Simulation summary

| Compound | Symmetry | Case | Method | Volume [Å³/atom] |
|---|---|---|---|---|
| tetragonal HgBa2CoO4 | P4/mmm, tetragonal | uniaxial strain ∥ [100]: +1.5% | PET-OMat-S (machine-learned potential) | 19.4 |
| hexagonal CuZnO2 | P-6m2, hexagonal | - | PBE | 11.4 |